DFT results

compound; case; method; remark; reaction energy from the separated reactants to the adsorbed products [eV]; ΔE_rxn (separated reactants → separated products) [eV]; ΔE_des (gaseous product) [eV]
α-cristobalite SiO2(101) with 4.9 OCH3 per nm²; reaction OMe* + MoCl5 → Cl* + MoCl4(OMe), 1.63 nm² cell; optB88-vdW//r²SCAN+rVV10; not checked against measurements; -0.77; 0.06; 0.82